Computed values

formula & symmetry & functional & E_compound − E_competing phases [meV/atom] \\
\hline
BeP2O6 & Fdd2 & PBE0 & -107 \\
Fe3Pt & R-3m, no. 166 & r²SCAN & 60 \\
RbGa3S5 & I212121 & r²SCAN & 21 \\
PrSeS & P2_1/c, no. 14 & r²SCAN & 46 \\